Simulation summary

crystal, case, theory, remark, "isotropic hyperfine coupling constant A_iso of the 75As nucleus with the most spin density, charge state 0 [MHz]"
interstitial H near the interface of Al2O3 on As-terminated In0.5Ga0.5As(001), "1.2 Å into In₀.₅Ga₀.₅As, measured from its bottom As-terminated (001) boundary with Al₂O₃ (interface 2), bonds to As: 1 at q = +1, 1 at q = -1", hybrid DFT (HSE06), one site in one model; this method missed its lab check, 94.7